Computed values

According to vdW-DF-C09, Ta4P4Te3Se (C2) (remark: doubtful: it includes the strain energy of another functional's geometry) has an energy of mixing ΔE_mix (reference states: TaPSe and TaPTe, both in space group Immm) of 16.03 meV per atom.